We ran DFT-r2SCAN on barium tin oxide (Pm-3m) (cubic perovskite structure) and found that its net Bader charge of Ba on the site with 12 O nearest neighbors is 1.58 e, its net Bader charge of Sn on the site with 6 O nearest neighbors is 2.57 e and its net Bader charge of O on the site with 2 Sn nearest neighbors is -1.38 e.